DFT results

Pr3NiSn7 (Amm2) was studied in r2SCAN meta-GGA, where its ωp,mid/ωp,max (principal values) equals 0.89, its α_sol (flat surface) equals 37 %, its light transmittance τv of a layer of thickness 200 nm under daylight illumination equals 0.00 %, its localized surface plasmon resonance quality factor −ε1/ε2 at 555 nm equals 0.15, its reflectance R at λ = 555 nm equals 58 % and its polarization contrast in reflectance at 555 nm equals 4 points.

Within r2SCAN+D4, rhombohedral La3Pt4 (R-3) is found to have an ωp,mid/ωp,max (principal values) of 0.67 and an α_sol (flat surface) of 47 %.

Within r2SCAN meta-GGA, tetragonal W5Si3 (I4/mcm) is found to have an ωp,mid/ωp,max (principal values) of 1, an α_sol (flat surface) of 39 %, a light transmittance τv of a layer of thickness 200 nm under daylight illumination of 0.00 %, a localized surface plasmon resonance quality factor −ε1/ε2 at 555 nm of 0.00, a reflectance R at λ = 555 nm of 52 % and a polarization contrast in reflectance at 555 nm of 5 points.

tetragonal Pd3Ge (I4/mcm) was studied in r2SCAN+rVV10, where its ωp,mid/ωp,max (principal values) equals 1, its α_sol (flat surface) equals 38 %, its light transmittance τv of a layer of thickness 10 nm under daylight illumination equals 17 %, its localized surface plasmon resonance quality factor −ε1/ε2 at 633 nm equals 0.11, its reflectance R at λ = 633 nm equals 62 % and its polarization contrast in reflectance at 633 nm equals 1 points.

tetragonal GaSnBi (I4mm) was studied in r2SCAN+rVV10, where its ωp,mid/ωp,max (principal values) equals 1, its α_sol (flat surface) equals 16 %, its light transmittance τv of a layer of thickness 200 nm under daylight illumination equals 0.00 %, its localized surface plasmon resonance quality factor −ε1/ε2 at 555 nm equals 1.44, its reflectance R at λ = 555 nm equals 83 % and its polarization contrast in reflectance at 555 nm equals 7 points.

Within r2SCAN+D4, trigonal ordered Hf0.2Ti0.8Se2 (P-3m1) (remark: only rough, in a semimetal) is found to have an ωp,mid/ωp,max (principal values) of 1.

tetragonal Fe5Ge2B (I4/mcm) was studied in r2SCAN meta-GGA, where its ωp,mid/ωp,max (principal values) equals 0.89, its α_sol (flat surface) equals 40 %, its light transmittance τv of a layer of thickness 10 nm under daylight illumination equals 24 %, its localized surface plasmon resonance quality factor −ε1/ε2 at 633 nm equals 0.18, its reflectance R at λ = 633 nm equals 59 % and its polarization contrast in reflectance at 633 nm equals 1 points.

monoclinic Sc5S7 (C2/m) was studied in r2SCAN meta-GGA, where its ωp,mid/ωp,max (principal values) equals 0.44, its α_sol (flat surface) equals 74 %, its light transmittance τv of a layer of thickness 10 nm under daylight illumination equals 80 %, its localized surface plasmon resonance quality factor −ε1/ε2 at 633 nm equals 0.00, its reflectance R at λ = 633 nm equals 20 % and its polarization contrast in reflectance at 633 nm equals 5 points.

Within r2SCAN meta-GGA, tetragonal Sc4CoNi2 (I4/mmm) is found to have an ωp,mid/ωp,max (principal values) of 1, an α_sol (flat surface) of 47 %, a light transmittance τv of a layer of thickness 200 nm under daylight illumination of 0.00 %, a localized surface plasmon resonance quality factor −ε1/ε2 at 555 nm of 0.00, a reflectance R at λ = 555 nm of 41 % and a polarization contrast in reflectance at 555 nm of 0 points.

tetragonal Sc5SbTe4 (I4/m) was studied in r2SCAN meta-GGA, where its ωp,mid/ωp,max (principal values) equals 0.94, its α_sol (flat surface) equals 56 %, its light transmittance τv of a layer of thickness 10 nm under daylight illumination equals 59 %, its localized surface plasmon resonance quality factor −ε1/ε2 at 633 nm equals 0.00, its reflectance R at λ = 633 nm equals 24 % and its polarization contrast in reflectance at 633 nm equals 1 points.

Within r2SCAN meta-GGA, Fe3Ge (Pm-3m) is found to have an ωp,mid/ωp,max (principal values) of 1, an α_sol (flat surface) of 37 %, a light transmittance τv of a layer of thickness 10 nm under daylight illumination of 23 %, a localized surface plasmon resonance quality factor −ε1/ε2 at 300 nm of 0.00, a reflectance R at λ = 300 nm of 35 % and a polarization contrast in reflectance at 300 nm of 0 points.

orthorhombic Hf3SiN (Cmcm) was studied in r2SCAN meta-GGA, where its ωp,mid/ωp,max (principal values) equals 0.69, its α_sol (flat surface) equals 46 %, its light transmittance τv of a layer of thickness 10 nm under daylight illumination equals 29 %, its localized surface plasmon resonance quality factor −ε1/ε2 at 532 nm equals 0.00, its reflectance R at λ = 532 nm equals 47 % and its polarization contrast in reflectance at 532 nm equals 6 points.

Within r2SCAN meta-GGA, hexagonal Hf5CuPb3 (P63/mcm) is found to have an ωp,mid/ωp,max (principal values) of 0.43, an α_sol (flat surface) of 48 %, a light transmittance τv of a layer of thickness 200 nm under daylight illumination of 0.00 %, a localized surface plasmon resonance quality factor −ε1/ε2 at 555 nm of 0.00, a reflectance R at λ = 555 nm of 49 % and a polarization contrast in reflectance at 555 nm of 2 points.

monoclinic Sc5O (C2/c) was studied in r2SCAN meta-GGA, where its ωp,mid/ωp,max (principal values) equals 0.80, its α_sol (flat surface) equals 48 %, its light transmittance τv of a layer of thickness 200 nm under daylight illumination equals 0.00 %, its localized surface plasmon resonance quality factor −ε1/ε2 at 555 nm equals 0.05, its reflectance R at λ = 555 nm equals 49 % and its polarization contrast in reflectance at 555 nm equals 4 points.

cubic Co2MnGe (Fm-3m) was studied in r2SCAN meta-GGA, where its ωp,mid/ωp,max (principal values) equals 1, its α_sol (flat surface) equals 50 %, its light transmittance τv of a layer of thickness 10 nm under daylight illumination equals 27 %, its localized surface plasmon resonance quality factor −ε1/ε2 at 633 nm equals 0.00, its reflectance R at λ = 633 nm equals 39 % and its polarization contrast in reflectance at 633 nm equals 0 points.

orthorhombic HgSnS (Cmme) was studied in r2SCAN+rVV10, where its ωp,mid/ωp,max (principal values) equals 0.75, its α_sol (flat surface) equals 52 %, its light transmittance τv of a layer of thickness 200 nm under daylight illumination equals 0.00 %, its localized surface plasmon resonance quality factor −ε1/ε2 at 555 nm equals 0.00, its reflectance R at λ = 555 nm equals 48 % and its polarization contrast in reflectance at 555 nm equals 17 points.

rock-salt SnTe (Fm-3m) was studied in r2SCAN+rVV10 (remark: only rough, in a semimetal), where its ωp,mid/ωp,max (principal values) equals 1.

Within r2SCAN meta-GGA, tetragonal TiNbCu (P4/nmm) is found to have an ωp,mid/ωp,max (principal values) of 1, an α_sol (flat surface) of 37 %, a light transmittance τv of a layer of thickness 10 nm under daylight illumination of 20 %, a localized surface plasmon resonance quality factor −ε1/ε2 at 633 nm of 0.21, a reflectance R at λ = 633 nm of 62 % and a polarization contrast in reflectance at 633 nm of 7 points.

Within r2SCAN+rVV10, orthorhombic Ag3TeSe4 (Cmmm) is found to have an ωp,mid/ωp,max (principal values) of 0.97, an α_sol (flat surface) of 37 %, a light transmittance τv of a layer of thickness 10 nm under daylight illumination of 19 %, a localized surface plasmon resonance quality factor −ε1/ε2 at 633 nm of 0.19, a reflectance R at λ = 633 nm of 62 % and a polarization contrast in reflectance at 633 nm of 9 points.

Within r2SCAN meta-GGA, tetragonal ThOs2Ge2 (I4/mmm) is found to have an ωp,mid/ωp,max (principal values) of 0.58, an α_sol (flat surface) of 53 %, a light transmittance τv of a layer of thickness 10 nm under daylight illumination of 31 %, a localized surface plasmon resonance quality factor −ε1/ε2 at 633 nm of 0.00, a reflectance R at λ = 633 nm of 37 % and a polarization contrast in reflectance at 633 nm of 12 points.

Within r2SCAN meta-GGA, cubic CsMn(CN)3 (Fm-3m) is found to have an ωp,mid/ωp,max (principal values) of 0.73, an α_sol (flat surface) of 82 %, a light transmittance τv of a layer of thickness 200 nm under daylight illumination of 72 %, a localized surface plasmon resonance quality factor −ε1/ε2 at 555 nm of 0.00 and a reflectance R at λ = 555 nm of 7 %.

Within r2SCAN meta-GGA, orthorhombic MoIr2 (Pnma) is found to have an ωp,mid/ωp,max (principal values) of 0.82, an α_sol (flat surface) of 36 %, a light transmittance τv of a layer of thickness 10 nm under daylight illumination of 9 %, a localized surface plasmon resonance quality factor −ε1/ε2 at 532 nm of 0.00, a reflectance R at λ = 532 nm of 62 % and a polarization contrast in reflectance at 532 nm of 5 points.

tetragonal Sc2BiSe (I41/amd) was studied in r2SCAN meta-GGA, where its ωp,mid/ωp,max (principal values) equals 1, its α_sol (flat surface) equals 58 %, its light transmittance τv of a layer of thickness 10 nm under daylight illumination equals 37 %, its localized surface plasmon resonance quality factor −ε1/ε2 at 633 nm equals 0.00, its reflectance R at λ = 633 nm equals 36 % and its polarization contrast in reflectance at 633 nm equals 1 points.

tetragonal CaCu2Ga2 (I4/mmm) was studied in r2SCAN meta-GGA, where its ωp,mid/ωp,max (principal values) equals 0.94, its α_sol (flat surface) equals 28 %, its light transmittance τv of a layer of thickness 10 nm under daylight illumination equals 35 %, its localized surface plasmon resonance quality factor −ε1/ε2 at 633 nm equals 0.81, its reflectance R at λ = 633 nm equals 66 % and its polarization contrast in reflectance at 633 nm equals 17 points.

tetragonal Dy2Ni2Sn (P4/mbm) was studied in r2SCAN meta-GGA, where its ωp,mid/ωp,max (principal values) equals 0.63, its α_sol (flat surface) equals 41 %, its light transmittance τv of a layer of thickness 10 nm under daylight illumination equals 25.2 %, its localized surface plasmon resonance quality factor −ε1/ε2 at 555 nm equals 0.10, its reflectance R at λ = 555 nm equals 53 % and its polarization contrast in reflectance at 555 nm equals 2 points.

Within r2SCAN+rVV10, rhombohedral Na12LiTl6 (R-3) is found to have an ωp,mid/ωp,max (principal values) of 1, an α_sol (flat surface) of 34 %, a light transmittance τv of a layer of thickness 10 nm under daylight illumination of 33 %, a localized surface plasmon resonance quality factor −ε1/ε2 at 1064 nm of 0.29, a reflectance R at λ = 1064 nm of 65 % and a polarization contrast in reflectance at 1064 nm of 8 points.

Within r2SCAN meta-GGA, Pr3RuGe2 (Pnma) is found to have an ωp,mid/ωp,max (principal values) of 0.48, an α_sol (flat surface) of 46 %, a light transmittance τv of a layer of thickness 10 nm under daylight illumination of 28 %, a localized surface plasmon resonance quality factor −ε1/ε2 at 633 nm of 0.00, a reflectance R at λ = 633 nm of 53 % and a polarization contrast in reflectance at 633 nm of 5 points.

Within r2SCAN meta-GGA, rhombohedral Hf6O (R-3) is found to have an ωp,mid/ωp,max (principal values) of 0.82, an α_sol (flat surface) of 45 %, a light transmittance τv of a layer of thickness 10 nm under daylight illumination of 21 %, a localized surface plasmon resonance quality factor −ε1/ε2 at 633 nm of 0.00, a reflectance R at λ = 633 nm of 53 % and a polarization contrast in reflectance at 633 nm of 3 points.

tetragonal ZrCu2Si2 (I4/mmm) was studied in r2SCAN meta-GGA, where its ωp,mid/ωp,max (principal values) equals 1, its α_sol (flat surface) equals 43 %, its light transmittance τv of a layer of thickness 10 nm under daylight illumination equals 21 %, its localized surface plasmon resonance quality factor −ε1/ε2 at 633 nm equals 0.00, its reflectance R at λ = 633 nm equals 55 % and its polarization contrast in reflectance at 633 nm equals 4 points.

Within r2SCAN meta-GGA, tetragonal HfTaN2 (P4/mmm) is found to have an ωp,mid/ωp,max (principal values) of 1, an α_sol (flat surface) of 10 %, a light transmittance τv of a layer of thickness 10 nm under daylight illumination of 40 %, a localized surface plasmon resonance quality factor −ε1/ε2 at 633 nm of 4.24, a reflectance R at λ = 633 nm of 91 % and a polarization contrast in reflectance at 633 nm of 8 points.

hexagonal SrZn5 (P6/mmm) was studied in r2SCAN meta-GGA, where its ωp,mid/ωp,max (principal values) equals 0.84, its α_sol (flat surface) equals 32 %, its light transmittance τv of a layer of thickness 200 nm under daylight illumination equals 0.00 %, its localized surface plasmon resonance quality factor −ε1/ε2 at 555 nm equals 0.30, its reflectance R at λ = 555 nm equals 64 % and its polarization contrast in reflectance at 555 nm equals 3 points.

Within r2SCAN meta-GGA, Ta5W2 (I4/mmm) is found to have an ωp,mid/ωp,max (principal values) of 1, an α_sol (flat surface) of 36 %, a light transmittance τv of a layer of thickness 10 nm under daylight illumination of 26 %, a localized surface plasmon resonance quality factor −ε1/ε2 at 633 nm of 0.00, a reflectance R at λ = 633 nm of 48 % and a polarization contrast in reflectance at 633 nm of 1 points.